Simulation summary

With r²SCAN+rVV10, we obtain for a free-standing (101) film of 8 cation layers cut from polar orthorhombic (Pca21) HfO2 (polar axis c, at +1.5% biaxial strain, with 1 × (OH⁻ added on the positive face and H⁺ added on the negative face) per 37 Å² cell) (remark: not checked against measurements) an average nearest-neighbour bond length in cation plane 7 starting from the polarisation's positive face of 2.135 Å and an average nearest-neighbour bond length in cation plane 8 starting from the polarisation's positive face of 2.068 Å.
Calculations on a free-standing (011) slab of polar orthorhombic (Pca21) Hf0.5Zr0.5O2 with 12 cation layers (polar axis c, Hf and Zr in alternate planes, with 1 × (OH⁻ added on the positive face and H⁺ added on the negative face) per 37 Å² cell) with r²SCAN+rVV10 (remark: not checked against measurements) yield an average nearest-neighbour bond length in cation plane 7 starting from the polarisation's positive face of 2.140 Å, an average nearest-neighbour bond length in cation plane 8 starting from the polarisation's positive face of 2.140 Å, an average nearest-neighbour bond length in cation plane 9 starting from the polarisation's positive face of 2.139 Å, an average nearest-neighbour bond length in cation plane 10 starting from the polarisation's positive face of 2.137 Å, an average nearest-neighbour bond length in cation plane 11 starting from the polarisation's positive face of 2.146 Å and an average nearest-neighbour bond length in cation plane 12 starting from the polarisation's positive face of 2.087 Å.
Calculations on a free-standing (111) slab of polar orthorhombic (Pca21) ZrO2 with 8 cation layers (polar axis c, with 4 × (O replaced by 2 F) on each face per 46 Å² cell) with r²SCAN+rVV10 (remark: not checked against measurements) yield an average nearest-neighbour bond length in cation plane 7 starting from the polarisation's positive face of 2.122 Å and an average nearest-neighbour bond length in cation plane 8 starting from the polarisation's positive face of 2.117 Å.
Calculations on a free-standing (210) film of 19 cation layers cut from rock salt (Fm-3m) MgO (bare) with r²SCAN+rVV10 (remark: not checked against measurements) yield a layer-averaged bond length for cation layer 7 (layer 1 outermost, both faces averaged) of 2.096 Å, a layer-averaged bond length for cation layer 8 (layer 1 outermost, both faces averaged) of 2.094 Å, a layer-averaged bond length for cation layer 9 (layer 1 outermost, both faces averaged) of 2.093 Å and a layer-averaged bond length for cation layer 10 (layer 1 outermost, both faces averaged) of 2.094 Å.